Computed values

* InGa5N6 (Cm), +2% uniaxial strain along [100]: GGA-PBEsol lattice constant a 12.20 Å, lattice constant b 3.221 Å, lattice constant c 7.669 Å, density 6.259 g/cm³, mean distance to the nearest neighbour 1.964 Å, shortest distance from Ga to its first shell of neighbours 1.930 Å
* trigonal NbTaS3Se (P3m1, trigonal), under biaxial strain of -0.8% in the (0001) plane: PBE+D3(BJ) lattice constant a 3.305 Å, lattice constant c 12.13 Å, density 6.495 g/cm³, mean distance to the nearest neighbour 2.481 Å, shortest distance from Ta to its first shell of neighbours 2.450 Å, longest distance from Ta to its first shell of neighbours 2.591 Å
* tetragonal ordered Hf0.5Zr0.5O2 (P-4m2, tetragonal), under biaxial strain of +4.5% in the (001) plane: GGA-PBEsol lattice constant a 3.730 Å, lattice constant c 5.080 Å, density 7.841 g/cm³, mean distance to the nearest neighbour 2.108 Å, shortest distance from Hf to its first shell of neighbours 2.104 Å, longest distance from Hf to its first shell of neighbours 2.104 Å
* tetragonal Hf2N (dihafnium nitride) (P4_2/mnm, tetragonal), under biaxial strain of +2.25% in the (001) plane: GGA-PBEsol lattice constant a 5.406 Å, lattice constant c 3.186 Å, density 13.23 g/cm³, mean distance to the nearest neighbour 2.226 Å, shortest distance from Hf to its first shell of neighbours 2.226 Å, longest distance from Hf to its first shell of neighbours 2.268 Å
* trigonal Pr2O3 (praseodymium(III) oxide) (P-3m1, trigonal), -1.5% [1-100] uniaxial strain: GGA-PBEsol lattice constant a 3.745 Å, lattice constant c 5.884 Å, density 7.572 g/cm³, mean distance to the nearest neighbour 2.326 Å, shortest distance from Pr to its first shell of neighbours 2.270 Å, longest distance from Pr to its first shell of neighbours 2.630 Å [lab value: unstrained Pr2O3 (A-type (hexagonal La2O3 type), P-3m1): a = 3.85, c = 6 Å; unstrained Pr2O3 (hexagonal, P-3m1): density 7.07 g/cm³]
* rhombohedral Hf3Al4C6 (R-3m, rhombohedral): GGA-PBEsol lattice constant a 3.301 Å, lattice constant c 48.65 Å, density 7.762 g/cm³, mean distance to the nearest neighbour 2.109 Å, shortest distance from Al to its first shell of neighbours 1.934 Å, longest distance from Al to its first shell of neighbours 2.183 Å
* AlNbO4 (P-4m2), at 6 GPa: GGA-PBE lattice constant a 3.376 Å, lattice constant c 5.116 Å, density 5.236 g/cm³, mean distance to the nearest neighbour 1.900 Å, shortest distance from Al to its first shell of neighbours 1.898 Å, longest distance from Al to its first shell of neighbours 1.898 Å
* fluorite-type Sn2Pt (Fm-3m, cubic): GGA-PBE lattice constant a 6.543 Å, density 10.26 g/cm³, mean distance to the nearest neighbour 2.833 Å [lab value: a = 6.426 Å (fluorite or antifluorite type)]
* monoclinic V2Nb3TaC6 (C2/m, monoclinic), -0.8% [010] uniaxial strain: GGA-PBEsol lattice constant a 10.21 Å, lattice constant b 3.059 Å, lattice constant c 8.707 Å, density 8.546 g/cm³, mean distance to the nearest neighbour 2.133 Å, shortest distance from Nb to its first shell of neighbours 2.175 Å
* hexagonal Na2Se (sodium selenide) (P6_3/mmc, hexagonal), at a pressure of 0.5 GPa: GGA-PBE lattice constant a 4.858 Å, lattice constant c 6.736 Å, density 3.014 g/cm³, mean distance to the nearest neighbour 2.960 Å, mean distance from the Na site to its first shell of neighbours 3.200 Å [lab value: Na2Se (Fm-3m) at ambient pressure: density 2.625 g/cm³ (283 K)]
* hexagonal AlB2As3 (P-6m2, hexagonal), at a pressure of 1 GPa: PBE+D3(BJ) lattice constant a 3.376 Å, lattice constant c 20.85 Å, density 4.412 g/cm³, mean distance to the nearest neighbour 2.090 Å, shortest distance from As to its first shell of neighbours 1.949 Å, longest distance from As to its first shell of neighbours 2.494 Å
* ζ′-GaAg2: r²SCAN lattice constant a 7.771 Å, lattice constant c 2.878 Å, density 9.448 g/cm³, mean distance to the nearest neighbour 2.750 Å